| Formula | Symmetry | System | Method | Remark | Result |
|---|---|---|---|---|---|
| the aqueous cleavage of the Ge-O bond of Ge(OH)3-OSiH3 (a cluster model of SiGe's oxide) by H3PO4 | - | 1 further explicit water, etchant at 1 mol/L, associative path | PBE0-D3(BJ)/SMD//B3LYP-D4 | this method missed its lab check | overall free-energy barrier ΔG‡ (25 °C, largest climb from the reactants or any earlier minimum) 37.7 kJ/mol; common logarithm of the transition-state theory (TST) rate per bond per second in 1 molar etchant at 25 °C 6.2 |
| amorphous In-Ga oxide (In:Ga = 1:5) | - | O atom (bonded to 2 In and 1 Ga; 2.74 Å from the defect) at an O vacancy holding two H (charge 0; as two H on metals; the missing O was bonded to 1 In and 2 Ga; nearest metals Ga at 1.6 Å, Ga at 2.1 Å, In at 2.4 Å, Ga at 3.2 Å and Ga at 3.6 Å) | r2SCAN meta-GGA | not checked against measurements; a learned potential made the glass; with the core hole its sign may differ | O 1s XPS binding energy shift (initial-state approximation) referenced to the mean of all O sites in the defect-free film -0.38 eV; O 1s binding energy shift in the initial-state approximation, relative to the same atom without the defect -0.08 eV |
| amorphous In-Ga oxide (In:Ga = 1:1) | - | H atom (neighbours Ga at 1.64 Å (which has 4 O), In at 2.14 Å (5 O); nearest O at 2.49 and 2.56 Å) at an O vacancy with one H 3.2 Å away (charge 0; as H on metal; the missing O was bonded to 1 In and 2 Ga; the metals nearest to the vacant site are In at 1.6 Å, Ga at 2.0 Å, Ga at 2.7 Å, Ga at 3.5 Å and In at 3.7 Å) | LAK on r²SCAN geometries | a learned potential made the glass; this form is never the stable one in HSE06 | site-projected s spin magnetisation (PAW sphere) 0.004 electrons |
| α-cristobalite SiO2(101) surface with 4.9 single silanols/nm² | - | etch step (*O)3SiF + HCl(g) + NH3(g) → (*O)2SiClF + *OH + NH3(g) (HCl breaking the Si-O back bond, with NH3 as the proton's relay), periodic slab with a lateral area of 1.63 nm² | HSE06-D3(BJ)//r²SCAN+rVV10 | r2SCAN+rVV10 missed its lab check on barriers; a higher saddle may lie on the way; a proton is already shared or passed in the adsorbed state; the saddle covers only a later part of the step | activation energy from the adsorbed state 2.16 eV |
| pre-reactive complex in the gas-phase reaction of TiCl4 with CH3C(O)OH forming Ti(CH3C(O)O)Cl3 and HCl | - | spin singlet | PW6B95-D3(BJ)//ωB97X-D3(BJ) | not checked against measurements | H − H(separated reactants) at 298 K -45.7 kJ/mol |
| cubic BeTe | F-43m, no. 216 | tensile loading in the [110] direction, uniaxial stress state | r2SCAN meta-GGA | - | bond distance r_Be–Te (bond with the largest elongation, ε_tensile = 27.5%) 2.809 Å; bond distance r_Be–Te (bond with the largest elongation, ε_tensile = 30%) 2.848 Å; bond distance r_Be–Te (bond with the largest elongation, ε_tensile = 32.5%) 2.888 Å |
| short-circuited TiN(111)/Pca2_1-Hf0.5Zr0.5O2(001)/TiN(111) heterostructure with each electrode terminated by its Ti plane | - | ordered alloy slab spanning 8 cation planes, NaCl-structure TiN constrained to the film's in-plane lattice, one domain, abrupt interfaces, 1/6 extra oxygen per outermost cation at the top interface, P referenced to cubic fluorite and pointing away from that interface | RPBE on r²SCAN+rVV10 geometries | not checked against measurements; the film became distorted at an interface | out-of-plane electric field in the film (negative when opposite to the polarization) -2.5 MV/cm |
| cluster of 3 Ir atoms on the bare monoclinic WO3(001) surface | - | lowest-energy isomer identified, without surface reaction | r²SCAN+rVV10 | this method missed its lab check | formation energy per atom with respect to bulk metal 3.03 eV; per-atom atomization energy of the supported cluster, to free atoms and the bare surface 4.55 eV |
| pristine GaN(10-10) | - | ordered monolayer of the phosphonic acid C8H19O3P (R-PO(OH)2 → RPO3H* + H*, R = octyl, H* on a surface anion), surface density 2.43 molecules per nm², 2 in each cell | optB88-vdW on rev-vdW-DF2 geometries | not checked against measurements; protons moved, so the layer isn't quite the equation's product | energy change per molecule on reaction of the gas with the uncoated surface (negative if energy is released) -6.02 eV |
| the reaction N2H4* → 2 NH2* on Mo(321) precovered with 9.0 CO per nm² | - | 1.11 nm² cell | harmonic transition-state theory on RPBE//rev-vdW-DF2 | the layer rearranges into a lower form than its reference; the layer has a lower arrangement that the search missed; counts from the reactant's rearranged layer; the search may have missed a lower arrangement of the layer | log10(k1/s⁻¹), forward step, T = 200 °C 10.1; log10(k1/s⁻¹), forward step, T = 300 °C 10.7; log10(k1/s⁻¹), forward step, T = 400 °C 11.2 |
| gas-phase dissociation MnCp(CO)(PF3) → MnCp(CO) + PF3 | - | - | ωB97M-V//ωB97X-D3(BJ) | not checked against measurements; a ground state's spin is unsure | 0 K bond dissociation energy 0.85 eV |
| 4H-SiC | P63mc | Be on Si's site next to interstitial F, in its lowest form at each charge | r2SCAN meta-GGA | the pair may not be bound; not checked against measurements | lowest principal elastic dipole moment at charge -3 and EF = Ev (positive sign: defect expands the lattice) 8.0 eV; elastic dipole tensor, middle principal component, q = -3, EF at VBM, positive if the defect expands the lattice 10.5 eV; elastic dipole tensor, max. principal value (q = -3, EF at VBM, > 0 for expansion) 20.9 eV |
| perovskite CaTiO3:Na,Ta (2 Na_Ca + 2 Ta_Ti per 8 f.u.) | - | space group P1, single quasi-random configuration, relaxed stress-free cell, referred to pseudocubic axes a ≤ b ≤ c | GGA-PBEsol | the same calculation in PBEsol on the r2SCAN+rVV10 structure missed its lab check | optical dielectric constant along the a axis 5.86; electronic dielectric constant ε∞ along b 5.83; ε∞ along c 5.62 |
| reaction Al(Me-amd)Cl2* → Al(Me-amd)Cl* + Cl* on Al/Cu-terminated θ-CuAl2(101) | - | Me-amd: N,N'-dimethylacetamidinate | harmonic transition-state theory on rev-vdW-DF2 | this method missed its lab check on barriers; an earlier saddle may be higher; no saddle was found on the path | log10(k1/s⁻¹), forward step, T = 200 °C 12.9; log10(k1/s⁻¹), forward step, T = 300 °C 13.1; log10(k1/s⁻¹), forward step, T = 400 °C 13.1; log10 of the backward rate constant in site⁻¹ s⁻¹ at 300 °C and unit coverages 12.9; log10 of the reactive uptake coefficient per gas-surface collision at T = 300 °C 0.0 |
| ordered Hf0.5Zr0.5O2 | Pc, no. 7 | Ta_Hf-N_O, ordered phase of the alloy, minimum-energy defect configuration at each q | DD-r²SCAN | not checked against measurements | V_rel (q = -1, EF = VBM) 1.6 Å^3; relaxation volume at charge -1, Fermi level at the bottom of the conduction band -0.5 Å^3 |
| c-In2O3 | - | point defect Se_O, RTA at 300 K, 1×10²⁰ cm⁻³ defects in the +4 charge state, Se displaced on relaxation into an interstitial–vacancy-like pair, without phonon–carrier scattering | HSE06 (partly with r²SCAN force constants) + T-matrix and Boltzmann transport | the same calculation in r2SCAN missed its lab check on dopants that give free carriers; the defect's scattering is probably a little low | phonon frequency at 50% thermal conductivity accumulation 1.2 THz; phonon mean free path (MFP) at which cumulative κ reaches 50% of the total 120 nm |
| bare amorphous Al2O3 | - | C atom (in C4H12NSi; bonded to 3 H and Si; one of 2 alike) of reacted SiMe3(NMe2) (split into C4H12NSi (on Al and O) and CH3 (on Al)), coverage 0.90 per nm² | HSE06 ΔSCF on r²SCAN+rVV10 geometries | its lab check passed, but had no case like this; one small patch, and a learned potential made the glass; other products may be lower | C 1s BE (vs. E_vac of the adsorbate-free surface, one-point calibration to experiment) 290.28 eV |
| amorphous In-Ga-Zn oxide (In:Ga:Zn = 10:1:1) | - | In atom (bonded to 5 O; 3.16 Å from the defect) at an O vacancy (charge +2; the missing O was bonded to 3 In; nearest metals In at 1.8 Å, In at 2.4 Å, In at 2.5 Å, In at 3.2 Å and In at 3.3 Å) | r2SCAN meta-GGA | not checked against measurements; a learned potential made the glass; without the cell's charged background, about 0.2 eV higher per unit of positive charge; with the core hole its sign may differ | In 1s XPS binding energy shift (initial-state approximation) referenced to the mean of all In sites in the defect-free film 0.23 eV; In 1s binding energy shift in the initial-state approximation, relative to the same atom without the defect -0.01 eV |
| wurtzite AlN | P63mc | Mn on Al's site, charge +2, spin 1, about C3v symmetry, nucleus: Al with 4 N at 1.86 to 1.98 Å, 3.15 Å from the atom with the most spin, mean of 6 alike | HSE06 hybrid DFT | the isotropic part lacks core polarization | isotropic hyperfine parameter a for ²⁷Al 7.59 MHz; ²⁷Al anisotropic hyperfine constant b (A∥ = a + 2b) 0.99 MHz |
| bulk Fe | Im-3m | etch reaction Fe(s) + Hhfac(g) → Fe(hfac)(g) + 0.5 H2(g) | RPBE//r²SCAN+rVV10 | only r2SCAN+rVV10 has a lab check's verdict; another spin state is close in energy | overall reaction energy per atom removed 2.45 eV |
| gaseous Fe(CO)3(N2) | - | name: tricarbonyl(dinitrogen)iron | G0W0@ωB97X-D3(BJ)//ωB97X-D3(BJ) | not checked against measurements | binding energy of the occupied level numbered 7 from the HOMO, degenerate sets counted once 14.5 eV; binding energy of the occupied level numbered 8 from the HOMO, degenerate sets counted once 14.6 eV; binding energy of the occupied level numbered 9 from the HOMO, degenerate sets counted once 15.6 eV; binding energy of the occupied level numbered 10 from the HOMO, degenerate sets counted once 15.9 eV; binding energy of the occupied level numbered 11 from the HOMO, degenerate sets counted once 16.8 eV; binding energy of the occupied level numbered 12 from the HOMO, degenerate sets counted once 17.4 eV |
| a Ge vacancy near the interface of SiO2 on Si0.75Ge0.25(110) strained to Si | - | 2.6 Å into the Si0.75Ge0.25 from interface 2, at a site bonded to 4 Si | HSE06 hybrid DFT | one site in one model; shallow levels aren't counted; includes a wider rearrangement of the stack; the defect moves or rebonds away from this site | q(EF = E_VBM), Si0.75Ge0.25 0.00 e; stable defect charge state at EF = EC of Si0.75Ge0.25 -1 e |
| CuInP2S6-type CuLaP2S6 monolayer | - | relaxed from a polar start, dipole pointing down | r²SCAN+rVV10 | another form is lower than the polar one | lattice const. 6.288 Å |
| single cobalt adatom at a close-packed step of Ta(110) | - | - | transition-state theory on r²SCAN+rVV10 with PBEsol's prefactor | this method missed its lab check on barriers; functionals disagree on its spin; the slab's magnetism may be an artefact | rate constant k(25 °C) per path for descent of the step by hopping 5.9e-09 s⁻¹; rate constant k(100 °C) per path for descent of the step by hopping 8.3e-05 s⁻¹; rate constant k(250 °C) per path for descent of the step by hopping 4.5 s⁻¹; rate constant k(400 °C) per path for descent of the step by hopping 1900 s⁻¹ |
| Ni3Si | Pm-3m | dissolved Ge, rich limits set by the pure elements or spontaneous vacancies, ignoring other compounds | PBEsol on r²SCAN geometries | the same calculation in r2SCAN missed its lab check; this route is in doubt | equilibrium activation energy Q for diffusion via Ni vacancies in the Ni-rich limit, measured from its lowest-energy site 4.37 eV; equilibrium activation energy Q for diffusion via Ni vacancies in the Si-rich limit, measured from its lowest-energy site 1.78 eV |
| In-Ga-O in the amorphous phase (In:Ga at. ratio 1:2) | - | Ga atom (bonded to 5 O; 3.90 Å from the defect) at an O vacancy holding one H (charge -1; as H on metal; the missing O was bonded to 3 Ga; nearest metals Ga at 1.6 Å, In at 2.2 Å, Ga at 2.3 Å, Ga at 2.9 Å and Ga at 3.4 Å) | r2SCAN meta-GGA | such values missed their lab check; a learned potential made the glass; metals trap two of the electrons, and in HSE06 such forms are almost never as stable as charge +1 | ⁷¹Ga quadrupolar coupling constant C_Q 13.7 MHz; EFG asymmetry parameter η 0.78 |
| bare Si0.5Ge0.5(100), with buckled dimers (p(2×2)) | - | one impact of a neutral 15 eV Ar atom, incident along the normal, on a line that passes 0.80 Å from Ge at the top and 1.81 Å from Ge 1.5 Å below the top, slab at 0 K, depths below the host's highest atom, negative above it | r²SCAN molecular dynamics | one trajectory, not a mean | projectile dNN (t = 1.3 fs) 3.87 Å; projectile dNN (t = 8.9 fs) 3.24 Å; projectile dNN (t = 16.7 fs) 2.62 Å; projectile dNN (t = 24.8 fs) 2.05 Å; projectile dNN (t = 34.8 fs) 1.73 Å; projectile dNN (t = 37.2 fs) 1.77 Å |
| the reaction Zn(C2H5)* + WOF4* → Zn(C2H5)F* + WOF3* on W(110) | - | - | harmonic transition-state theory on rev-vdW-DF2 | this method missed its lab check on barriers; an adsorbate has partly split; a lower path, on which other bonds change too, may exist; only an estimate, as no saddle converged | log10 of the backward rate constant in site⁻¹ s⁻¹ at 300 °C and unit coverages -2.4 |
| amorphous SiOCN with 11 at.% H (Si40O40N18C10H14 model) | - | reaction Si-N + CH3OH → Si-OCH3 + H-N of one molecule with one Si-N bond, lowest located in a site search for this bond type | rev-vdW-DF2 on r²SCAN+rVV10 geometries | barely checked against measurements; the glass is a bond-switching model; probably about 0.2 eV too low, to judge by coupled cluster on molecules; the attacked bond doesn't fully break | ETS (vs. free gas + empty glass) 0.05 eV |
| amorphous In-Ga-Zn oxide (In:Ga:Zn = 1:2:1) | - | O atom (bonded to 1 In and 2 Ga; 3.77 Å from the defect) at interstitial H (charge -1; as a hydroxyl; nearest metals Ga at 2.3 Å, Ga at 2.4 Å, In at 2.5 Å, Ga at 2.6 Å and In at 2.9 Å) | r2SCAN meta-GGA | such values missed their lab check; a learned potential made the glass; metals trap two of the electrons, and in HSE06 such forms are almost never as stable as charge +1; includes a lasting rearrangement of the glass | ¹⁷O quadrupole coupling C_Q (eQV_zz/h) 5.15 MHz; EFG asymmetry parameter η 0.67 |
| α-Ga2O3 | R-3c, no. 167 | point defect La_Ga, isotropic average, 1×10²⁰ cm⁻³ neutral defects, La displaced from the lattice site after relaxation | HSE06 (partly with r²SCAN force constants) + T-matrix and Boltzmann transport | the same calculation in r2SCAN missed its lab check; the change in the bonds probably reaches beyond the atoms calculated | LTC at 300 K with the defect modelled solely by its mass difference ΔM 13.8 W/m-K; lattice thermal conductivity κL at 300 K including only the force-constant perturbation of the defect 12.9 W/m-K |
| otherwise clean Ge(001)-(2×1) surface | - | reaction CH2* → CH* + H* (decomposition of an adsorbed fragment; the group's H moves to a surface Ge atom that is bonded to its site) bridging neighbouring atoms of two dimers in one row (Ge and Ge), 2.56 nm² slab cell | RPBE//r²SCAN+rVV10 | r2SCAN+rVV10 missed its lab check on barriers; other bonds change too; the surface rearranged as it relaxed | backward reaction barrier 2.04 eV |